According to WC, the (11-20) surface of MnCo (space group P-6m2) (3.7 Å film) (remark: doubtful: it includes the strain energy of another functional's geometry) has a surface energy per unit area of 3.94 J/m².

According to SevenNet-0 (machine-learned potential), Ti$_{2}$N$_{2}$O (110) (space group Cmc2$_{1}$) (15.4 Å slab) has a surface energy per unit area of 0.91 J/m².

According to DFT-LDA, NiSi$_{2}$ (111) (space group Fm$\bar{3}$m) (9.4 Å slab) (remark: doubtful: it includes the strain energy of another functional's geometry) has a surface energy per unit area of 1.27 J/m².

According to revPBE, Rh$_{3}$Si$_{2}$ (0001) (space group P$\bar{3}$m1) (10.1 Å slab) (remark: doubtful: it includes the strain energy of another functional's geometry) has a surface energy per unit area of 1.63 J/m².